Calculated properties

amorphous In-Ga-Zn oxide (In:Ga:Zn = 4:1:1), O atom (neighbours Ga at 1.87 Å (which has 4 O), Ga at 1.98 Å (4 O), Zn at 2.05 Å (3 O), In at 2.18 Å (5 O); 2.54 Å from the defect) at an O vacancy (charge 0; the missing O was bonded to 2 In, 1 Ga and 1 Zn; nearest metals Zn at 1.7 Å, Ga at 1.7 Å, In at 2.4 Å, In at 2.4 Å and Ga at 3.3 Å), 1 eV broadening, energy scale calibrated to ZnO's measured peak; LAK with a full core hole on r2SCAN geometries (remark: such values missed their lab check; a learned potential made the glass); oxygen K-edge XAS onset (0.25 Mb cross-section threshold): 532.28 eV; spectral centroid E_c of the oxygen K-edge absorption in the range 528 to 548 eV: 538.70 eV; E_peak (O K-edge XAS, peak 1 of 3): 535.6 eV; photon energy of O K-edge absorption peak 2 of 3: 539.3 eV; O K-edge XANES peak position (peak 3 of 3): 544.1 eV
non-crystalline In–Ga–Zn oxide with [In]:[Ga]:[Zn] = 1:4:1, O atom (neighbours Ga at 1.79 Å (which has 4 O), Zn at 1.93 Å (4 O), Zn at 1.95 Å (5 O)), defect-free, quenched sample 7, 1 eV broadening, energy scale calibrated to ZnO's measured peak; LAK with a full core hole on r2SCAN geometries (remark: such values missed their lab check; a learned potential made the glass); oxygen K-edge XAS onset (0.25 Mb cross-section threshold): 532.10 eV; spectral centroid E_c of the oxygen K-edge absorption in the range 528 to 548 eV: 538.87 eV; E_peak (O K-edge XAS, peak 1 of 4): 536.9 eV; photon energy of O K-edge absorption peak 2 of 4: 538.8 eV; O K-edge XANES peak position (peak 3 of 4): 542.2 eV; photon energy of the 4th of 4 absorption maxima at the oxygen K edge: 545.4 eV
amorphous In-Ga-Zn oxide (In:Ga:Zn = 3:1:1), O atom (neighbours Ga at 1.89 Å (which has 5 O), Zn at 2.00 Å (4 O), In at 2.09 Å (6 O)), defect-free, quenched sample 6, 1 eV broadening, energy scale calibrated to ZnO's measured peak; r2SCAN with half a core hole (remark: such values missed their lab check; a learned potential made the glass); oxygen K-edge XAS onset (0.25 Mb cross-section threshold): 531.55 eV; spectral centroid E_c of the oxygen K-edge absorption in the range 528 to 548 eV: 538.60 eV; E_peak (O K-edge XAS, peak 1 of 3): 533.9 eV; photon energy of O K-edge absorption peak 2 of 3: 538.5 eV; O K-edge XANES peak position (peak 3 of 3): 543.4 eV
non-crystalline In–Ga–Zn oxide with [In]:[Ga]:[Zn] = 10:1:1, O atom (neighbours Zn at 1.92 Å (which has 4 O), In at 2.06 Å (5 O), In at 2.14 Å (6 O)), defect-free, quenched sample 3, rearranged to a lower form, 1 eV broadening, energy scale calibrated to ZnO's measured peak; r2SCAN with a full core hole (remark: such values missed their lab check; a learned potential made the glass); oxygen K-edge XAS onset (0.25 Mb cross-section threshold): 531.68 eV; spectral centroid E_c of the oxygen K-edge absorption in the range 528 to 548 eV: 538.49 eV; E_peak (O K-edge XAS, peak 1 of 4): 533.6 eV; photon energy of O K-edge absorption peak 2 of 4: 536.5 eV; O K-edge XANES peak position (peak 3 of 4): 538.2 eV; photon energy of the 4th of 4 absorption maxima at the oxygen K edge: 545.3 eV
amorphous Ga-Zn oxide (Ga:Zn = 2:1), O atom (neighbours Ga at 1.84 Å (which has 4 O), Ga at 1.85 Å (5 O), Zn at 2.09 Å (4 O)), defect-free, quenched sample 4, 1 eV broadening, energy scale calibrated to ZnO's measured peak; r2SCAN with half a core hole (remark: such values missed their lab check; a learned potential made the glass); oxygen K-edge XAS onset (0.25 Mb cross-section threshold): 532.48 eV; spectral centroid E_c of the oxygen K-edge absorption in the range 528 to 548 eV: 539.15 eV; E_peak (O K-edge XAS, peak 1 of 3): 536.9 eV; photon energy of O K-edge absorption peak 2 of 3: 539.4 eV; O K-edge XANES peak position (peak 3 of 3): 545.3 eV
a-InGaZnO4, hydroxyl's O at interstitial H (charge +1); LAK with a full core hole on r2SCAN geometries (remark: such values missed their lab check; a learned potential made the glass; some sites aren't minima in HSE06; some sites include a lasting rearrangement of the glass); onset energy E_onset of the O K absorption edge at 0.25 Mb (average of 66 site values, 1 eV broadening, calibrated against the measured ZnO peak): 533.59 eV; min E_onset of the O K edge (66 sites, σ_abs = 0.25 Mb, broadening 1 eV, aligned to exp. ZnO peak): 532.44 eV; highest site-resolved O K-edge NEXAFS onset (66 sites, threshold of 0.25 Mb, spectra broadened by 1 eV and calibrated to the experimental peak of ZnO): 534.47 eV; O K-edge NEXAFS onset scatter (1σ, N = 66 sites): 0.39 eV
amorphous In-Ga oxide (In:Ga = 1:1), mean spectrum of 8 random O atoms, defect-free, quenched sample 5, 1 eV broadening, energy scale calibrated to ZnO's measured peak; r2SCAN with a full core hole (remark: such values missed their lab check; a learned potential made the glass); oxygen K-edge XAS onset (0.25 Mb cross-section threshold): 531.85 eV; spectral centroid E_c of the oxygen K-edge absorption in the range 528 to 548 eV: 538.52 eV; E_peak (O K-edge XAS, peak 1 of 2): 533.7 eV; photon energy of O K-edge absorption peak 2 of 2: 538.0 eV
amorphous In-Ga-Zn oxide (In:Ga:Zn = 3:2:1), O atom (neighbours Ga at 1.81 Å (which has 4 O), Zn at 1.92 Å (4 O), In at 2.07 Å (5 O)), defect-free, quenched sample 2, 1 eV broadening, energy scale calibrated to ZnO's measured peak; LAK with a full core hole on r2SCAN geometries (remark: such values missed their lab check; a learned potential made the glass); oxygen K-edge XAS onset (0.25 Mb cross-section threshold): 532.12 eV; spectral centroid E_c of the oxygen K-edge absorption in the range 528 to 548 eV: 538.86 eV; E_peak (O K-edge XAS, peak 1 of 3): 534.8 eV; photon energy of O K-edge absorption peak 2 of 3: 537.7 eV; O K-edge XANES peak position (peak 3 of 3): 546.5 eV
amorphous GaZnO_x (Ga/Zn = 5/1), O atom (neighbours Ga at 1.82 Å (which has 4 O), Ga at 1.83 Å (4 O), Zn at 2.02 Å (5 O)), defect-free, quenched sample 3, 1 eV broadening, energy scale calibrated to ZnO's measured peak; r2SCAN with a full core hole (remark: such values missed their lab check; a learned potential made the glass); oxygen K-edge XAS onset (0.25 Mb cross-section threshold): 532.80 eV; spectral centroid E_c of the oxygen K-edge absorption in the range 528 to 548 eV: 538.51 eV; E_peak of the O K-edge absorption (single peak): 534.6 eV
non-crystalline In–Ga–Zn oxide with [In]:[Ga]:[Zn] = 1:3:2, mean spectrum of 64 random O atoms, defect-free, 1 eV broadening, energy scale calibrated to ZnO's measured peak; r2SCAN with half a core hole (remark: such values missed their lab check; a learned potential made the glass); oxygen K-edge XAS onset (0.25 Mb cross-section threshold): 532.32 eV; spectral centroid E_c of the oxygen K-edge absorption in the range 528 to 548 eV: 539.06 eV; E_peak of the O K-edge absorption (single peak): 537.6 eV
amorphous GaZnO_x (Ga/Zn = 1/2), O atom (neighbours Zn at 1.97 Å (which has 4 O), Zn at 1.97 Å (4 O), Zn at 1.98 Å (4 O), Zn at 2.25 Å (4 O); 2.31 Å from the defect) at an O vacancy (charge 0; the missing O was bonded to 4 Zn; nearest metals Zn at 1.7 Å, Zn at 1.8 Å, Zn at 2.0 Å, Zn at 3.1 Å and Zn at 3.3 Å), 1 eV broadening, energy scale calibrated to ZnO's measured peak; LAK with a full core hole on r2SCAN geometries (remark: such values missed their lab check; a learned potential made the glass); oxygen K-edge XAS onset (0.25 Mb cross-section threshold): 531.23 eV; spectral centroid E_c of the oxygen K-edge absorption in the range 528 to 548 eV: 538.21 eV; E_peak (O K-edge XAS, peak 1 of 2): 535.3 eV; photon energy of O K-edge absorption peak 2 of 2: 542.3 eV
non-crystalline In–Ga–Zn oxide with [In]:[Ga]:[Zn] = 4:2:3, O atom (neighbours Ga at 1.82 Å (which has 4 O), Ga at 1.96 Å (5 O), In at 2.09 Å (5 O)), defect-free, quenched sample 5, 1 eV broadening, energy scale calibrated to ZnO's measured peak; LAK with a full core hole on r2SCAN geometries (remark: such values missed their lab check; a learned potential made the glass); oxygen K-edge XAS onset (0.25 Mb cross-section threshold): 532.15 eV; spectral centroid E_c of the oxygen K-edge absorption in the range 528 to 548 eV: 538.44 eV; E_peak (O K-edge XAS, peak 1 of 2): 534.9 eV; photon energy of O K-edge absorption peak 2 of 2: 538.5 eV
amorphous In-Ga oxide (In:Ga = 3:1), O atom (of a hydroxyl; neighbours In at 2.19 Å (which has 5 O), In at 2.21 Å (6 O); H at 0.972 Å; 0.97 Å from the defect) at interstitial H (charge +1; as a hydroxyl; nearest metals In at 2.4 Å, In at 2.6 Å, Ga at 2.8 Å, In at 2.8 Å and In at 3.0 Å), 1 eV broadening, energy scale calibrated to ZnO's measured peak; LAK with a full core hole on r2SCAN geometries (remark: such values missed their lab check; a learned potential made the glass; includes a lasting rearrangement of the glass); oxygen K-edge XAS onset (0.25 Mb cross-section threshold): 533.17 eV; spectral centroid E_c of the oxygen K-edge absorption in the range 528 to 548 eV: 539.06 eV; E_peak (O K-edge XAS, peak 1 of 2): 535.4 eV; photon energy of O K-edge absorption peak 2 of 2: 538.3 eV
non-crystalline In–Ga–Zn oxide with [In]:[Ga]:[Zn] = 2:1:1, O atom (neighbours Zn at 1.96 Å (which has 4 O), In at 2.12 Å (6 O), In at 2.22 Å (6 O), In at 2.32 Å (5 O); 2.15 Å from the defect) at an O vacancy (charge 0; the missing O was bonded to 3 In and 1 Zn; nearest metals In at 1.8 Å, Zn at 2.1 Å, In at 2.3 Å, In at 2.3 Å and Ga at 3.3 Å), 1 eV broadening, energy scale calibrated to ZnO's measured peak; r2SCAN with a full core hole (remark: such values missed their lab check; a learned potential made the glass); oxygen K-edge XAS onset (0.25 Mb cross-section threshold): 531.11 eV; spectral centroid E_c of the oxygen K-edge absorption in the range 528 to 548 eV: 538.63 eV; E_peak (O K-edge XAS, peak 1 of 3): 532.7 eV; photon energy of O K-edge absorption peak 2 of 3: 540.8 eV; O K-edge XANES peak position (peak 3 of 3): 546.6 eV
amorphous InZnO_x (In/Zn = 1/5), O atom (neighbours Zn at 1.97 Å (which has 5 O), Zn at 2.02 Å (4 O), Zn at 2.05 Å (4 O), Zn at 2.15 Å (5 O)), defect-free, quenched sample 3, 1 eV broadening, energy scale calibrated to ZnO's measured peak; r2SCAN with a full core hole (remark: such values missed their lab check; a learned potential made the glass); oxygen K-edge XAS onset (0.25 Mb cross-section threshold): 531.49 eV; spectral centroid E_c of the oxygen K-edge absorption in the range 528 to 548 eV: 538.68 eV; E_peak (O K-edge XAS, peak 1 of 3): 533.2 eV; photon energy of O K-edge absorption peak 2 of 3: 536.8 eV; O K-edge XANES peak position (peak 3 of 3): 541.4 eV